DFT results

compound & case & method & remark & result \\
\hline
elementary step CCHCHCCCHCHC* + * → CHCHCCCHCHC* + C* on Ir(100) & - & harmonic transition-state theory on RPBE//rev-vdW-DF2 & - & log10(k_1/s⁻¹), forward step, T = 200 °C -0.5; log10(k_1/s⁻¹), forward step, T = 300 °C 2.0; log10(k_1/s⁻¹), forward step, T = 400 °C 3.7; log₁₀(k_−1/s⁻¹), reverse step, per site with θ = 1 for each reacting adsorbate, T = 300 °C -2.6 \\
decomposition of adsorbed Al(CH₃)F to adsorbed AlF and adsorbed CH₃ on the Pt(111) surface & - & harmonic transition-state theory on RPBE//rev-vdW-DF2 & a bond is so stretched that an adsorbate may be little more than its pieces & log10(k_1/s⁻¹), forward step, T = 200 °C 12.6; log10(k_1/s⁻¹), forward step, T = 300 °C 12.5; log10(k_1/s⁻¹), forward step, T = 400 °C 12.5 \\
*H₂O → *OH + *H on Mo(321) predosed with chlorine to 7.2 atoms nm⁻² & lateral cell area: 1.11 nm² & harmonic transition-state theory on optB88-vdW//rev-vdW-DF2 & the same calculation in rev-vdW-DF2 missed its lab check on clean surfaces' barriers & log10(k_1/s⁻¹), forward step, T = 200 °C 11.0; log10(k_1/s⁻¹), forward step, T = 300 °C 11.3; log10(k_1/s⁻¹), forward step, T = 400 °C 11.5; log₁₀(k_−1/s⁻¹), reverse step, per site with θ = 1 for each reacting adsorbate, T = 300 °C 0.0 \\
I elimination from adsorbed SiF₂I₂ to adsorbed SiF₂I on Si-terminated ZrSi₂(021) (lattice axes c < a < b) & - & harmonic transition-state theory on rev-vdW-DF2 & this method missed its lab check on barriers; the saddle has no imaginary mode on a rigid slab; the saddle is mainly another motion than the bond's breaking & log10(k_1/s⁻¹), forward step, T = 200 °C 12.1; log10(k_1/s⁻¹), forward step, T = 300 °C 12.1; log10(k_1/s⁻¹), forward step, T = 400 °C 12.1; log₁₀(k_−1/s⁻¹), reverse step, per site with θ = 1 for each reacting adsorbate, T = 300 °C -2.9; log10 of the reactive uptake coefficient per gas-surface collision at T = 300 °C -0.2 \\
dissociation of adsorbed CH₃OH into CH₂OH* and H* on Ru(0001) bearing 1.3 2,3-dimethyl-1,3-butadiene per nm² & 1.59 nm² cell, dmbd: 2,3-dimethylbutadiene & harmonic transition-state theory on RPBE//rev-vdW-DF2 & - & log10(k_1/s⁻¹), forward step, T = 200 °C 3.5; log10(k_1/s⁻¹), forward step, T = 300 °C 5.0; log10(k_1/s⁻¹), forward step, T = 400 °C 6.1; log₁₀(k_−1/s⁻¹), reverse step, per site with θ = 1 for each reacting adsorbate, T = 300 °C 5.6 \\
bond-breaking step CHOH* → CH* + OH* on the Mo/Si-terminated (110) slab of tetragonal MoSi₂ & - & harmonic transition-state theory on RPBE//rev-vdW-DF2 & - & log10(k_1/s⁻¹), forward step, T = 200 °C 12.4; log10(k_1/s⁻¹), forward step, T = 300 °C 12.5; log10(k_1/s⁻¹), forward step, T = 400 °C 12.7; log₁₀(k_−1/s⁻¹), reverse step, per site with θ = 1 for each reacting adsorbate, T = 300 °C -4.1 \\
reaction AlCl3* → AlCl2* + Cl* on Al-terminated θ-CuAl2(001) precovered with 2.2 hfac per nm² & 1.83 nm² cell, hfac: hexafluoroacetylacetonate & harmonic transition-state theory on r2SCAN+rVV10//rev-vdW-DF2 & the same calculation in rev-vdW-DF2 missed its lab check on clean surfaces' barriers; the layer rearranges into a lower form than its reference; the surface itself rearranges; counts from the reactant's rearranged layer; the search may have missed a lower arrangement of the layer; may be too fast, as any rise to the separated fragments isn't counted & log10(k_1/s⁻¹), forward step, T = 200 °C 7.1; log10(k_1/s⁻¹), forward step, T = 300 °C 8.1; log10(k_1/s⁻¹), forward step, T = 400 °C 8.8 \\
reaction Rh(acac)(cod)* → Rh(acac)* + cod* on Rh(111) precovered with 4.5 C2H5 per nm² & 1.57 nm² cell, acac: acetylacetonate, cod: 1,5-cyclooctadiene & harmonic transition-state theory on rev-vdW-DF2 & this method missed its lab check on clean surfaces' barriers; may be too fast, as any rise to the separated fragments isn't counted & log10(k_1/s⁻¹), forward step, T = 200 °C -13.1; log10(k_1/s⁻¹), forward step, T = 300 °C -8.5; log10(k_1/s⁻¹), forward step, T = 400 °C -5.2; log10 γ (reaction probability per gas-phase collision with the surface, no blocking by the layer, 300 °C) -20.3 \\
the reaction Al(C2H5)(EtCp)* → Al(EtCp)* + C2H5* on Al-terminated NiAl(100) & - & harmonic transition-state theory on optB88-vdW//rev-vdW-DF2 & the same calculation in rev-vdW-DF2 missed its lab check on barriers; an adsorbate's ring lies on the surface, and has nearly left its metal; the saddle is mainly another motion than the bond's breaking & log10(k_1/s⁻¹), forward step, T = 200 °C 5.1; log10(k_1/s⁻¹), forward step, T = 300 °C 6.3; log10(k_1/s⁻¹), forward step, T = 400 °C 7.2; log₁₀(k_−1/s⁻¹), reverse step, per site with θ = 1 for each reacting adsorbate, T = 300 °C 3.1 \\
the reaction CHC* → C2* + H* on Al/Ru-terminated RuAl(110) & - & harmonic transition-state theory on r2SCAN+rVV10//rev-vdW-DF2 & the same calculation in rev-vdW-DF2 missed its lab check on barriers; the slab's lower magnetic state isn't used & log10(k_1/s⁻¹), forward step, T = 200 °C 2.0; log10(k_1/s⁻¹), forward step, T = 300 °C 4.0; log10(k_1/s⁻¹), forward step, T = 400 °C 5.5; log₁₀(k_−1/s⁻¹), reverse step, per site with θ = 1 for each reacting adsorbate, T = 300 °C 4.9 \\
dissociation of adsorbed cyclo[C(CH₃)(SiH)CHCHCHCH] into adsorbed MeCp and adsorbed SiH on Si-terminated HfSi(210), with axes b < c < a & - & harmonic transition-state theory on rev-vdW-DF2 & this method missed its lab check on barriers & log10(k_1/s⁻¹), forward step, T = 200 °C 7.6; log10(k_1/s⁻¹), forward step, T = 300 °C 8.6; log10(k_1/s⁻¹), forward step, T = 400 °C 9.3; log₁₀(k_−1/s⁻¹), reverse step, per site with θ = 1 for each reacting adsorbate, T = 300 °C 3.5 \\
Al(CH₃)₃* → Al(CH₃)₂* + CH₃* on the (110) face of IrAl, Al/Ir-terminated, with 2.9 PF₃ nm⁻² preadsorbed & lateral cell area: 1.02 nm² & harmonic transition-state theory on optB88-vdW//rev-vdW-DF2 & the same calculation in rev-vdW-DF2 missed its lab check on clean surfaces' barriers; a bond is so stretched that an adsorbate may be little more than its pieces; an adsorbed state may be short-lived; no saddle, as the path falls straight to the products & log10(k_1/s⁻¹), forward step, T = 200 °C 12.9; log10(k_1/s⁻¹), forward step, T = 300 °C 13.0; log10(k_1/s⁻¹), forward step, T = 400 °C 13.1 \\
the reaction Zr(CH3NCH2)* → Zr* + CH3NCH2* on Al-terminated D023-ZrAl3(110) & - & harmonic transition-state theory on rev-vdW-DF2 & this method missed its lab check on barriers & log10(k_1/s⁻¹), forward step, T = 200 °C -0.4; log10(k_1/s⁻¹), forward step, T = 300 °C 1.9; log10(k_1/s⁻¹), forward step, T = 400 °C 3.5; log₁₀(k_−1/s⁻¹), reverse step, per site with θ = 1 for each reacting adsorbate, T = 300 °C 8.8 \\
reaction NiCp(NO)* → Ni(cyclo[CCHCHCHCH])(NO)* + H* on Ni-terminated δ-Ni2Si(100) (axes b < a < c) precovered with 4.8 I per nm² & lateral cell area: 1.05 nm² & harmonic transition-state theory on optB88-vdW//rev-vdW-DF2 & the same calculation in rev-vdW-DF2 missed its lab check on clean surfaces' barriers; may be too fast, as any rise to the separated fragments isn't counted & log10(k_1/s⁻¹), forward step, T = 200 °C 0.4; log10(k_1/s⁻¹), forward step, T = 300 °C 2.6; log10(k_1/s⁻¹), forward step, T = 400 °C 4.2; log10 γ (reaction probability per gas-phase collision with the surface, no blocking by the layer, 300 °C) -2.2 \\
reaction TiF₄* → TiF₃* + F* on Al-terminated Al₃Ti(110) precovered with 3.6 CH₃CH(CH₂)CH₃ per nm² & lateral cell area: 1.4 nm² & harmonic transition-state theory on optB88-vdW//rev-vdW-DF2 & the same calculation in rev-vdW-DF2 missed its lab check on clean surfaces' barriers; the saddle has no imaginary mode on a rigid slab; the layer rearranges into a higher form than its reference, and a lower one may exist; may be too fast, as any rise to the separated fragments isn't counted & log10(k_1/s⁻¹), forward step, T = 200 °C 4.2; log10(k_1/s⁻¹), forward step, T = 300 °C 5.8; log10(k_1/s⁻¹), forward step, T = 400 °C 6.8; log10 γ (reaction probability per gas-phase collision with the surface, no blocking by the layer, 300 °C) 0.0 \\
reaction TiCpCl3* → TiCpCl2* + Cl* on Si-terminated C54-TiSi2(111) precovered with 5.1 I per nm² & lateral cell area: 1.36 nm² & harmonic transition-state theory on RPBE//rev-vdW-DF2 & may be too fast, as any rise to the separated fragments isn't counted; the reactant is unbound in this method, so this means little & log10(k_1/s⁻¹), forward step, T = 200 °C 4.0; log10(k_1/s⁻¹), forward step, T = 300 °C 5.4; log10(k_1/s⁻¹), forward step, T = 400 °C 6.3 \\
reaction Al(CH3)2Cl* → Al(CH3)Cl* + CH3* on Al-terminated γ-TiAl(110) precovered with 6.6 I per nm² & lateral cell area: 1.37 nm² & harmonic transition-state theory on RPBE//rev-vdW-DF2 & the surface itself rearranges; the layer rearranges into a higher form than its reference, and a lower one may exist; an adsorbed state may be short-lived; the saddle has no imaginary mode on a rigid slab; may include a further rebuilding of the surface; may be too fast, as any rise to the separated fragments isn't counted; the reactant is unbound in this method, so this means little & log10(k_1/s⁻¹), forward step, T = 200 °C -20.9; log10(k_1/s⁻¹), forward step, T = 300 °C -15.4; log10(k_1/s⁻¹), forward step, T = 400 °C -11.6 \\
AlH₃* + CuCl* -> AlH₃Cl* + Cu* on Al/Cu-terminated η2 CuAl (001) (lattice parameters b < c < a) & - & harmonic transition-state theory on RPBE//rev-vdW-DF2 & a lower path, on which other bonds change too, may exist & base-10 logarithm of the per-site forward rate constant in s⁻¹ at 200 °C and unit coverages 4.1; base-10 logarithm of the per-site forward rate constant in s⁻¹ at 300 °C and unit coverages 5.6; base-10 logarithm of the per-site forward rate constant in s⁻¹ at 400 °C and unit coverages 6.6; log₁₀(k_−1/s⁻¹), reverse step, per site with θ = 1 for each reacting adsorbate, T = 300 °C 5.8 \\
reaction Cu(Cp)* → Cu(cyclo[CCHCHCHCH])* + H* on Cu(111) & - & harmonic transition-state theory on RPBE//rev-vdW-DF2 & - & log10(k_1/s⁻¹), forward step, T = 200 °C -8.0; log10(k_1/s⁻¹), forward step, T = 300 °C -4.3; log10(k_1/s⁻¹), forward step, T = 400 °C -1.8 \\
dissociation of adsorbed HfHCl₂ into adsorbed HfHCl and Cl on the Hf/N-terminated HfN(100) surface & - & harmonic transition-state theory on r2SCAN+rVV10//rev-vdW-DF2 & the same calculation in rev-vdW-DF2 missed its lab check on barriers & log10(k_1/s⁻¹), forward step, T = 200 °C 5.1; log10(k_1/s⁻¹), forward step, T = 300 °C 6.4; log10(k_1/s⁻¹), forward step, T = 400 °C 7.4; log₁₀(k_−1/s⁻¹), reverse step, per site with θ = 1 for each reacting adsorbate, T = 300 °C 8.0 \\
reaction Al(Me-amd)(C2H5)2* → Al(Me-amd)(C2H5)* + C2H5* on Al-terminated Ni2Al3(10-11) & Me-amd: N,N'-dimethylacetamidinate & harmonic transition-state theory on optB88-vdW//rev-vdW-DF2 & the same calculation in rev-vdW-DF2 missed its lab check on barriers; further bonds break past the saddle & log10(k_1/s⁻¹), forward step, T = 200 °C 5.4; log10(k_1/s⁻¹), forward step, T = 300 °C 6.9; log10(k_1/s⁻¹), forward step, T = 400 °C 8.0; log₁₀(k_−1/s⁻¹), reverse step, per site with θ = 1 for each reacting adsorbate, T = 300 °C -1.4; log10 of the reactive uptake coefficient per gas-surface collision at T = 300 °C 0.0 \\
surface reaction Si₃H₈(a) → SiH₃SiHSiH₃(a) + H(a) on the Si termination of NbSi₂(101̄2) in the presence of 13.7 preadsorbed Si atoms per nm² & lateral cell area: 1.53 nm² & harmonic transition-state theory on rev-vdW-DF2 & this method missed its lab check on clean surfaces' barriers; the layer has a lower arrangement that the search missed & log10(k_1/s⁻¹), forward step, T = 200 °C 6.3; log10(k_1/s⁻¹), forward step, T = 300 °C 7.3; log10(k_1/s⁻¹), forward step, T = 400 °C 7.9; log₁₀(k_−1/s⁻¹), reverse step, per site with θ = 1 for each reacting adsorbate, T = 300 °C -0.2; log10 of the reactive uptake coefficient per gas-surface collision at T = 300 °C -4.1 \\
Rh(CH₂CHCH₂)(CO)₂* dissociation to Rh(CH₂CHCH₂)(CO)* and CO* on Al–Rh-terminated RhAl(110) with an adlayer of 15.8 Al atoms nm⁻² & lateral cell area: 1.01 nm² & harmonic transition-state theory on optB88-vdW//rev-vdW-DF2 & the same calculation in rev-vdW-DF2 missed its lab check on clean surfaces' barriers; the surface itself rearranges; may be too fast, as any rise to the separated fragments isn't counted & log10(k_1/s⁻¹), forward step, T = 200 °C 6.8; log10(k_1/s⁻¹), forward step, T = 300 °C 7.8; log10(k_1/s⁻¹), forward step, T = 400 °C 8.5; log10 of the reactive uptake coefficient per gas-surface collision at T = 300 °C 0.0 \\
Mo(NH₃)I₂(ad) → Mo(NH₂)(HI)I(ad) step on the Mo/N termination of β-Mo₂N(001) & - & harmonic transition-state theory on optB88-vdW//rev-vdW-DF2 & the same calculation in rev-vdW-DF2 missed its lab check on barriers; the barrier may be far too high, as the path may not begin at the reactant's lowest pose; only an estimate, as no saddle converged & log10(k_1/s⁻¹), forward step, T = 200 °C -10.1; log10(k_1/s⁻¹), forward step, T = 300 °C -5.9; log10(k_1/s⁻¹), forward step, T = 400 °C -2.9; decadic logarithm of the backward rate coefficient in s⁻¹ at 300 °C 3.6 \\
SiH₄(ads) → SiH₃(ads) + H(ads) on RhSi(011) (MnP structure, b < a < c), Si termination, Si precoverage 12.6 nm⁻² & lateral cell area: 1.58 nm² & harmonic transition-state theory on rev-vdW-DF2 & this method missed its lab check on clean surfaces' barriers; the search may have missed a lower arrangement of the layer & log10(k_1/s⁻¹), forward step, T = 200 °C 7.6; log10(k_1/s⁻¹), forward step, T = 300 °C 8.2; log10(k_1/s⁻¹), forward step, T = 400 °C 8.7; log₁₀(k_−1/s⁻¹), reverse step, per site with θ = 1 for each reacting adsorbate, T = 300 °C 2.7; log10 of the reactive uptake coefficient per gas-surface collision at T = 300 °C -3.4 \\
reaction Ni(EtCp)2* → Ni(cyclo[C(CHCH3)CHCHCHCH])(EtCp)* + H* on Ni/Si-terminated NiSi(111) precovered with 2.6 Si per nm² & lateral cell area: 1.54 nm² & harmonic transition-state theory on optB88-vdW//rev-vdW-DF2 & the same calculation in rev-vdW-DF2 missed its lab check on clean surfaces' barriers; may be too fast, as any rise to the separated fragments isn't counted & log10(k_1/s⁻¹), forward step, T = 200 °C 4.1; log10(k_1/s⁻¹), forward step, T = 300 °C 5.8; log10(k_1/s⁻¹), forward step, T = 400 °C 7.0; log10 of the reactive uptake coefficient per gas-surface collision at T = 300 °C 0.0 \\